DFT results

SiO₂(101) (α-cristobalite, 4.9 single silanols/nm²), band of the O-H stretch of hydrogen-bonded OH bonded to Si (one mode per cell) at the reacting site after the step Zn-O-H* + Hf(NMe2)4 → Zn-O-Hf(NMe2)3* + HNMe2 (earlier: ZnMe2 binds at O-H and loses Me as CH4, then H2O replaces the grafted group's Me with OH, releasing CH4), 1.6 nm² cell | PBEsol (remark: not checked against measurements; the product may have lower forms; rough, from few k-points) | infrared intensity per cell, sum of the two in-plane polarizations 2900 km/mol